{"formula": "amorphous-phase InGaZnO4", "case": "Zn atom (bonded to 4 O; 2.90 Å from the defect) at interstitial H (charge -1; as a hydroxyl; nearest metals Zn at 2.4 Å, Ga at 2.5 Å, Ga at 2.7 Å, Zn at 2.9 Å and Zn at 2.9 Å)", "xc": "r2SCAN", "remark": "not checked against measurements; a learned potential made the glass; it may ionize in a larger cell; metals trap two of the electrons, and in HSE06 such forms are almost never as stable as charge +1; without the cell's charged background, about 0.2 eV higher per unit of positive charge; with the core hole its sign may differ", "initial-state Zn 1s binding-energy shift (relative to its element's mean in the defect-free film) [eV]": -0.01, "initial-state Zn 1s binding-energy shift (relative to the same atom without the defect) [eV]": 0.10}